r²SCAN+rVV10 run on polar orthorhombic (Pca21) HfO₂ with Sn on 25% of the cation sites, zero external stress, one special quasi-random Hf₂₄Sn₈O₆₄ cell, domain-wall-free switching with interchange of the spacer and polar layers (remark: this method missed its lab check; the path passes a structure below both polar states; real films switch at far lower fields) finished: Ec,int from the path's maximum slope, forward direction = 12.8 MV/cm, intrinsic coercive field for backward switching, from the steepest slope of the energy path = 14.8 MV/cm
LDA run on wurtzite AlN with Y on 16.7% of the cation sites, (0001) film at +3% biaxial strain, one quasi-random Al40Y8N48 cell, uniform polarization reversal through the layered hexagonal structure (remark: the same calculation in r2SCAN+rVV10 missed its lab check; real films switch at far lower fields) finished: Ec,int from the path's maximum slope, forward direction = 19.3 MV/cm, intrinsic coercive field for backward switching, from the steepest slope of the energy path = 19.2 MV/cm